Computed values

With r²SCAN, we obtain for Al2 Ga2 Re3 Si4 Tc1 in P4mm a formation energy with respect to competing phases of 6 meV per atom. Calculations on Ba2 Pd1 Rh1 in P-3m1 with r²SCAN yield a formation energy with respect to competing phases of 42 meV per atom and a DOS at EF of 0.31 per eV per atom. With r²SCAN, we obtain for Nd2YTaN4 in C2/c a formation energy with respect to competing phases of 40 meV per atom and a DOS at EF of 0.23 per eV per atom. Calculations on Rb3 S12 Sc8 in P2/m with r²SCAN yield a formation energy with respect to competing phases of 28 meV per atom and a DOS at EF of 0.30 per eV per atom. Calculations on Bi3 Sn3 W23 in P4mm with r2SCAN+rVV10 yield a formation energy with respect to competing phases of 77 meV per atom and a DOS at EF of 0.44 per eV per atom. With r2SCANh, we obtain for As24 Be1 Mg15 P8 Si15 Sn1 in P1 a formation energy with respect to competing phases of 19 meV per atom. Calculations on MoPoTe in P63mc with optB86b-vdW (remark: with spin-orbit coupling) yield a formation energy with respect to competing phases of 99 meV per atom. Calculations on As7 Ni7 Rh1 S1 Se8 in P1 with r²SCAN yield a formation energy with respect to competing phases of 27 meV per atom and a DOS at EF of 0.41 per eV per atom.